Calculated properties

ZnWO4 (P2/c), +1% uniaxial strain along [010] | HSE06+BSE | binding energy of the lowest direct exciton 0.418 eV | energy of the lowest bright exciton 4.151 eV | refractive index at 589 nm with excitons 2.324 [observed: unstrained ZnWO4 (P2/c): refractive index = 2.2]
In5AsSb4 (R3m) | PBEsol+D3(BJ) | density of states within about 0.2 eV of the Fermi level 0.052 states/eV per atom